DFT results

InGaZnO4 (space group P2/m), defect pair of a Si substitutional on Ga and a missing Ga atom (Si_Ga–v_Ga), Ga and Zn ordered in rows, charge -2, atom: O with 1 Si at 1.60 Å and 2 Zn at 1.95 to 2.15 Å, 1.6 Å from the defect by PBEsol ΔSCF on r²SCAN geometries (remark: such values missed their lab check) → oxygen 1s core-electron binding energy minus its value at the same site in the defect-free lattice -0.74 eV, O 1s binding energy minus its site-averaged value in the defect-free lattice -0.48 eV
Hf0.5Zr0.5O2/SiO2/Si(001), O atom (bonded to 2 Hf at 2.02 to 2.11 Å and 1 Zr at 2.12 Å; 0.6 Å into the amorphous Hf0.5Zr0.5O2 from the SiO2/Hf0.5Zr0.5O2 interface nearest the channel's upper face) in a stack by r²SCAN ΔSCF on HSE06 geometries (remark: atoms' shifts narrowly missed their lab check; one small model of the interface; a final state kept from drawing electrons into an empty level; includes this model's interface dipole) → ΔEB(O 1s) relative to the average inside the amorphous SiO2 on the upper channel face -0.98 eV
anatase TiO2 (space group I41/amd), interstitial H (H_i), charge +1, atom: O with 1 H at 0.98 Å and 3 Ti at 2.09 to 2.18 Å, 1.0 Å from the defect by HSE06 ΔSCF on r²SCAN geometries (remark: such values missed their lab check; r2SCAN's shift here is over 25% off that measured for like bonds) → change in oxygen 1s binding energy from its perfect-crystal value 1.90 eV
In2O3 with an amorphous structure, O atom (of a hydroxyl; neighbours In at 2.17 Å (which has 6 O), In at 2.35 Å (6 O); H at 0.995 Å; 0.99 Å from the defect) at interstitial H (charge +1; as a hydroxyl; nearest metals In at 2.4 Å, In at 2.4 Å, In at 2.8 Å, In at 2.9 Å and In at 3.3 Å) by LAK ΔSCF on r²SCAN geometries (remark: a learned potential made the glass; without the cell's charged background, about 0.2 eV higher per unit of positive charge) → core-electron binding energy shift ΔCEBE of O 1s from the O mean in the defect-free film 1.06 eV
(0001)-oriented α-Al2O3 with its surface hydroxylated to 15.3 bridging OH per nm², O atom (in Cl3HMoO; bonded to H and Mo; accepting an H bond from O) of the adsorbed product of the step O-MoCl4* + H2O → O-MoCl3(OH)* + HCl (earlier: MoCl5 binds at O-H and loses Cl as HCl), adsorbed at a surface density of 0.73 × 10¹⁴ per cm² by r²SCAN ΔSCF on r²SCAN+rVV10 geometries (remark: not checked against measurements; the product may have lower forms) → O 1s core-level shift with respect to O bound to 2 H atoms in gaseous H2O -4.21 eV, initial-state contribution to the O 1s core-level shift relative to O bonded to 2 H in gas-phase H2O -0.75 eV, final-state contribution to the O 1s core-level shift relative to O bonded to 2 H in gas-phase H2O -3.46 eV
bilayer of a-SiO2 on top of a-InGaZnO4, O atom (bonded to 2 Si at 1.64 to 1.66 Å and 1 In at 2.43 Å; 5.4 Å from the defect's centre; 3.0 Å into the amorphous SiO2 from the interface) at an O vacancy (charge 0; 1.3 Å into the amorphous InGaZnO4 from the interface) in a stack by r²SCAN ΔSCF on HSE06 geometries (remark: atoms' shifts narrowly missed their lab check; one small model of the interface; includes a wider rearrangement of the stack; includes this model's interface dipole) → O 1s chemical shift from the average binding energy in the bulk-like region of the amorphous InGaZnO4 in the absence of the defect 1.99 eV
pristine (001) facet of C54-type TiSi2, O atom (bonded to Si and Ti of the surface) of adsorbed atomic O, adsorbed at a surface density of 0.64 × 10¹⁴ per cm² by r²SCAN ΔSCF on r²SCAN+rVV10 geometries (remark: not checked against measurements; the thin slab distorts; the surface is metastable, as it has a lower form) → work-function-corrected O 1s binding energy shift vs. O with 2 bonded H neighbours in H2O vapour (Φ of the adsorbate-free surface added) -6.25 eV, initial-state O 1s binding energy shift (vs. O bound to 2 H in gaseous H2O, work function of the adsorbate-free surface added) -0.64 eV, core-hole relaxation component of the oxygen 1s binding energy shift relative to O bonded to 2 H in an isolated H2O molecule, vacuum-aligned by adding the work function of the adsorbate-free slab -5.61 eV
a-In-Ga-O (cation ratio In:Ga = 1:5), O atom (neighbours Ga at 1.84 Å (which has 5 O), Ga at 1.86 Å (4 O), Ga at 2.06 Å (5 O); 2.51 Å from the defect) at interstitial H (charge -1; as H on metal; nearest metals Ga at 1.6 Å, Ga at 2.6 Å, Ga at 3.1 Å, Ga at 3.2 Å and Ga at 3.3 Å) by LAK ΔSCF on r²SCAN geometries (remark: not checked against measurements; a learned potential made the glass; usually not the lowest form at this charge; without the cell's charged background, about 0.2 eV higher per unit of positive charge) → core-electron binding energy shift ΔCEBE of O 1s from the O mean in the defect-free film -0.15 eV
bare, unpassivated (100) TiN, O atom (bonded to C, and to Ti of the surface; one of 2 alike) of intact adsorbed CO2, adsorbed at a surface density of 0.86 × 10¹⁴ per cm² by PBEsol ΔSCF on r²SCAN+rVV10 geometries (remark: not checked against measurements) → ΔBE(O 1s) vs. O bonded to C in CO2(g) (adsorbate-free surface work function Φ added) -7.07 eV
amorphous In-Ga-Zn-O (In:Ga:Zn = 1:3:2), O atom (of a hydroxyl; neighbours Ga at 1.89 Å (which has 5 O), Ga at 1.94 Å (5 O); H at 0.987 Å; 0.99 Å from the defect) at an O vacancy holding two H (charge +2; as one H on metal and a hydroxyl; the missing O was bonded to 1 Ga and 3 Zn; nearest metals Ga at 1.7 Å, Zn at 2.1 Å, Zn at 2.2 Å, Zn at 2.7 Å and Ga at 3.0 Å) by HSE06 ΔSCF on r²SCAN geometries (remark: a learned potential made the glass; includes a lasting rearrangement of the glass; without the cell's charged background, about 0.2 eV higher per unit of positive charge) → core-electron binding energy shift ΔCEBE of O 1s from the O mean in the defect-free film 1.09 eV
amorphous In-Ga-Zn-O (In:Ga:Zn = 5:1:6), O atom (neighbours Zn at 1.95 Å (which has 4 O), Zn at 1.98 Å (4 O), Zn at 1.99 Å (3 O), Zn at 2.00 Å (4 O); 2.34 Å from the defect) at an O vacancy (charge 0; the missing O was bonded to 1 In and 3 Zn; nearest metals In at 1.5 Å, Zn at 1.8 Å, Zn at 1.9 Å, Zn at 2.6 Å and Zn at 3.0 Å) by HSE06 ΔSCF on r²SCAN geometries (remark: not checked against measurements; a learned potential made the glass) → core-electron binding energy shift ΔCEBE of O 1s from the O mean in the defect-free film 0.36 eV
amorphous In-Ga-Zn oxide (In:Ga:Zn = 10:1:1), O atom (of a hydroxyl; neighbours In at 2.12 Å (which has 6 O), In at 2.12 Å (5 O); H at 0.992 Å; 0.99 Å from the defect) at interstitial H (charge -1; as a hydroxyl; nearest metals In at 2.6 Å, In at 2.6 Å, In at 2.6 Å, In at 2.7 Å and In at 3.4 Å) by r²SCAN ΔSCF (remark: a learned potential made the glass; it may ionize in a larger cell; metals trap two of the electrons, and in HSE06 such forms are almost never as stable as charge +1; without the cell's charged background, about 0.2 eV higher per unit of positive charge) → core-electron binding energy shift ΔCEBE of O 1s from the O mean in the defect-free film 1.09 eV